Computed values

transition-state theory on optB88-vdW//r²SCAN+rVV10 (no better than guessing on published processes) predicts that the initial uptake of HfCl4 with no inhibitor on bare Cu(111) versus hydroxylated hexagonal La2O3(0001), with 10.0 OH per nm² (precursor supplied at 10 Pa) (remark: r2SCAN+rVV10 missed its lab check on sticking probabilities; first steps on ideal surfaces, not a film's selectivity; the limits are for a further step that takes 1 s or no time; the slab has a lower form; this approach missed its lab check on selectivity; uptake on La2O3 may be too high) has a lower bound on log10 of the ratio of uptake rates, Cu(111) to La2O3, at 150 °C of -8.1, a lower bound on log10 of the ratio of uptake rates, Cu(111) to La2O3, at 250 °C of -9.6, a lower bound on log10 of the ratio of uptake rates, Cu(111) to La2O3, at 350 °C of -10.6, an orders of magnitude by which uptake on Cu(111) is faster than on La2O3 at 150 °C, upper limit of 0.0, an orders of magnitude by which uptake on Cu(111) is faster than on La2O3 at 250 °C, upper limit of 0.0 and an orders of magnitude by which uptake on Cu(111) is faster than on La2O3 at 350 °C, upper limit of 0.0.